Computed values

When CaSrSn2Se6 in Imm2 is calculated with DFT (PBEsol), the formation energy is -0.85 eV per atom.